Within HSE06, NiMnSb2O6 (C2/c) (temperature: 300) is found to have a relative contribution of four-phonon processes to the scattering of heat-carrying modes at 300 K, from the Boltzmann transport equation with HSE06 of 4.8 % and a thermal-conductivity-weighted median phonon mean free path at 300 K from HSE06 BTE calculations of 28.9 nm. Within HSE06, MnCuTeO6 (Pc) (temperature: 300) is found to have a relative contribution of four-phonon processes to the scattering of heat-carrying modes at 300 K, from the Boltzmann transport equation with HSE06 of 3.7 % and a thermal-conductivity-weighted median phonon mean free path at 300 K from HSE06 BTE calculations of 64.3 nm. Within HSE06, TiV2O6 (Cm) (temperature: 300) is found to have a relative contribution of four-phonon processes to the scattering of heat-carrying modes at 300 K, from the Boltzmann transport equation with HSE06 of 7.0 % and a thermal-conductivity-weighted median phonon mean free path at 300 K from HSE06 BTE calculations of 60.6 nm. In2GeTe (I-42d) (temperature: 300) was studied in HSE06, where its relative contribution of four-phonon processes to the scattering of heat-carrying modes at 300 K, from the Boltzmann transport equation with HSE06 equals 19.1 % and its thermal-conductivity-weighted median phonon mean free path at 300 K from HSE06 BTE calculations equals 97.0 nm.